First-principles data

HSE06 gives the vacancy-Mn pair (V<sub>Ga</sub>–Mn<sub>Ga</sub>) in wurtzite GaN (space group #186) (charge -2, spin 3/2, about Cs symmetry, nucleus: Mn with 4 N at 1.72 to 1.99 Å, part of the defect and with the most spin) (remark: not checked against measurements; may be spin-contaminated) a nuclear quadrupole coupling constant of ⁵⁵Mn of 75.5 MHz and an electric field gradient asymmetry parameter of 0.35.